Calculated properties

compound & space group & case & experiment & functional & remark & electron affinity [eV] \\
\hline
VNbO$_{5}$ & Cm, no. 8 & (010) face, d$_{slab}$ = 5.5 Å & - & r2SCAN meta-GGA & - & 4.72 \\
SnSi$_{3}$ & Fmm2, no. 42 & (010) face, 9.6 Å slab, dangling bonds saturated with H & - & DFT (PBEsol) & - & 3.84 \\
ZrGeO$_{4}$ & I4$_{1}$/a, no. 88 & (001) face, d$_{slab}$ = 10.5 Å & - & HSE06@PBE & - & 3.08 \\
Cd$_{5}$Se$_{2}$Te$_{3}$ & I$\bar{4}$m2, no. 119 & (100) face, d$_{slab}$ = 4.5 Å & - & DFT (PBEsol) & - & 3.66 \\
ZrO$_{2}$ & Pnma, no. 62 & (010) face, d$_{slab}$ = 4.0 Å & ZrO2 (phase not stated): electron affinity = 2.5 eV & DFT (PBEsol) & - & 2.65 \\
CaZrS3 & Pnma & (010) surface, 7.4 Å film & - & DFT-LDA & - & 4.39 \\
WSSe & R3m, no. 160 & two-dimensional (2D) nanosheet, 2 layers thick & - & PBE0@PBE & doubtful & 3.98 \\
quartz (SiO$_{2}$) & P3$_{2}$21, no. 154 & (0001) face, d$_{slab}$ = 7.4 Å & SiO2 (amorphous): electron affinity = 0.9 eV (298 K) & PBE+D3 & - & 4.98 \\
AlGa$_{3}$N$_{3}$P & Cm, no. 8 & (010) face, d$_{slab}$ = 5.0 Å & - & r2SCAN+rVV10 & - & 3.86 \\
InGaS2 & - & sheet & - & PW91 & doubtful & 4.18 \\
MoWSe$_{4}$ & Pmma, no. 51 & two-dimensional (2D) nanosheet, 2 layers thick & - & HSE06@PBE & - & 3.52 \\
α-PtO$_{2}$ & P$\bar{3}$m1, no. 164 & two-dimensional (2D) nanosheet, 2 layers thick & - & DFT-LDA & - & 5.77 \\
SnZrS$_{4}$ & P2/m, no. 10 & two-dimensional (2D) nanosheet, number of layers: 1 & - & PBE+D3(BJ) & - & 6.25 \\
GaCo$_{2}$LiO$_{4}$ & C2/m, no. 12 & (010) face, d$_{slab}$ = 4.2 Å & - & PBE+U & - & 3.71 \\
Al$_{2}$YInN$_{4}$ & P3m1, no. 156 & (11$\bar{2}$0) face, d$_{slab}$ = 8.5 Å & - & DFT (PBE) & - & 3.05 \\
In2SeS & P-3m1 & sheet, 1 layer & - & PBE+D3(BJ) & doubtful & 4.40 \\
GaTe & - & two-dimensional (2D) nanosheet & - & DFT (PBE) & - & 3.74 \\
wurtzite LiCl & - & (10$\bar{1}$0) face, d$_{slab}$ = 6.8 Å & - & r2SCAN meta-GGA & - & 1.33 \\
BeZn2S2Se & Imm2 & (010) surface, 16.7 Å film & - & PBE0@PBE & - & 2.48 \\
NbYO$_{4}$ & P2$_{1}$, no. 4 & (100) face, d$_{slab}$ = 15.6 Å & - & DFT (PBE) & - & 3.97 \\
GeSSe & - & neutral $\mathrm{Se_{S}}$ in a sheet, 48-atom simulation cell & - & r2SCAN meta-GGA & doubtful & 5.94 \\
theta-Al$_{2}$O$_{3}$ & - & (001) face, d$_{slab}$ = 22.0 Å & Al2O3 (phase not stated): electron affinity = 1.92 eV & BLYP & - & 3.48 \\
chlorargyrite (AgCl) & - & (001) face, d$_{slab}$ = 8.4 Å & AgCl (Fm-3m): electron affinity = 3 eV & PBE0@PBE & - & 3.75 \\
AlN & - & sheet & - & r2SCAN meta-GGA & - & 2.09 \\